compound; theory; remark; single-path rate of terrace migration by hopping at 25 °C [s⁻¹]; single-path rate of terrace migration by hopping at 100 °C [s⁻¹]; single-path rate of terrace migration by hopping at 250 °C [s⁻¹]; single-path rate of terrace migration by hopping at 400 °C [s⁻¹]
a single Ir adatom at a B step (with a triangular microfacet), with Zn in every second site of its edge, of Ir(111); transition-state theory on RPBE with r²SCAN+rVV10's prefactor; "the same calculation in r2SCAN+rVV10 missed its lab check on barriers; the adatom is metastable, as it's lower once it enters or rearranges the surface; the added element's arrangement is assumed"; 320000; 7.7e+06; 2.9e+08; 2.1e+09